When a pair of neutral Fe and Ni atoms in vacuum (zero of energy at infinitely separated atoms, lowest electronic state obtained) is calculated with scalar-relativistic ωB97M-V (remark: not checked against measurements), the interaction energy (2 Å apart) is -0.424 eV.
When an O vacancy (charge +1; the missing O was bonded to 3 Ga; nearest metals Ga at 1.7 Å, Ga at 2.1 Å, Ga at 2.4 Å, Ga at 2.6 Å and Ga at 3.3 Å) in Ga2O3 (amorphous) is calculated with r2SCAN (remark: not checked against measurements; a learned potential made the glass; this form is never the stable one in HSE06), the standard deviation of the whole ESR pattern from In, Ga and H hyperfine splittings is 115.9 mT, the standard deviation of the whole ESR pattern from In, Ga and H hyperfine splittings (without the nucleus that adds most) is 6.1 mT and the participation ratio of the spin (as a share of a cell of about 180 atoms) is 0.026.
We ran PBEsol on HSE06 geometries on a Ta_i center in β-Si3N4 (charge +2, spin 3/2, about S6 symmetry, nucleus: Si with 4 N at 1.72 to 1.74 Å, 4.55 Å from the atom with the most spin, mean of 6 alike) (remark: the isotropic part lacks core polarization) and found that its isotropic ²⁹Si hyperfine coupling a is -0.64 MHz and its axial ²⁹Si hyperfine coupling b (A∥ = a + 2b) is 0.14 MHz.
We ran rev-vdW-DF2 on the reaction cyclo[C(C)CHCHCHCH]* + O* → cyclo[C(C)CCHCHCH]* + OH* on Ru(0001) and found that its C-H distance in the transition state (breaking bond) is 1.52 Å, its H-O distance in the transition state (forming bond) is 1.22 Å, its magnitude of the transition state's imaginary frequency (rigid slab) is 1512 cm-1, its net Bader charge on the adsorbate in the transition state is -1.56 e and its zero-point correction to the forward barrier is -0.17 eV.
We ran B2GP-PLYP-D3(BJ)//ωB97X-D3(BJ) on the gas-phase reaction e + SiH(SiH3)2 → SiH3⁺ + SiH3SiH + 2e (remark: not checked against measurements) and found that its thermochemical threshold energy at 0 K is 10.64 eV.
When hexagonal Ti5Si3 is calculated with RPBE (remark: not checked against measurements), the electron-phonon coupling constant λ is 0.237, the transport electron-phonon coupling constant λ_tr (along a) is 0.258, the transport electron-phonon coupling constant λ_tr (along c) is 0.249 and the logarithmic average phonon energy ω_log is 23.1 meV.
We ran r2SCAN on interstitial O in amorphous In-Ga-Zn oxide (In:Ga:Zn = 3:2:1) (at a site where it rests at charge 0 as a peroxide ion, with O bonded to Zn at 2.10 Å, In at 2.13 Å, In at 2.37 Å, and O bonded to Ga at 2.08 Å, In at 2.27 Å, In at 2.58 Å) (remark: a learned potential made the glass; not checked against measurements, and a related check on crystals missed; one site in one model) and found that its transition level above valence band (0/-2) is 0.55 eV.
We ran rev-vdW-DF2//r2SCAN+rVV10 on the etch step CH2F2(g) → CH2F (on 1 O and 1 Sr) + F (on 2 Sr) (CH2F2 breaking its C-F bond) on SrTiO3(001) (tetragonal phase, SrO termination, no adsorbates) (surface unit cell of 1.21 nm²) (remark: not checked against measurements) and found that its adsorption energy before reaction (negative if bound) is -0.47 eV and its reaction energy (from the separated reactants to the product) is -2.27 eV.